## cubic InP [F-43m], C_P–C_P pair, charge +1, spin 1/2, about Cs symmetry, nucleus: In with 3 P at 2.55 to 2.60 Å, with the most spin, mean of 2 alike
HSE results
remark: this charge is never the stable one
Voronoi atomic spin population ρ: 0.179 electrons
PAW-sphere s spin population of the atom: 0.040 electrons
p contribution to the site's PAW-sphere spin magnetisation: 0.087 electrons
d-orbital spin population in the atom's PAW sphere: 0.005 electrons